r2SCAN meta-GGA predicts that Hg7S4Te3 (R3m) has an average volume per atom of 29.9 Å³ per atom.
SevenNet-0 (machine-learned potential) predicts that zinc-blende AlP has an average volume per atom of 20.8 Å³ per atom.
GGA-PBEsol predicts that Mg3NbIr4 (P4/mmm) (remark: without LO-TO splitting) has a maximum zone-center phonon frequency (no LO-TO splitting) of 371 1/cm.
DD-r²SCANH predicts that CdSnGeZnS4 (Pm) has a calculated lowest direct bandgap of 1.774 eV.